Sr2H2O2ClBr (P3m1, No. 156)
functional: DFT-r2SCAN
mean electron mass: 0.39 electron masses

MgAl2Se2S2 (C2, No. 5), 1/1 superlattice
functional: DFT-PBEsol
mean electron mass: 0.49 electron masses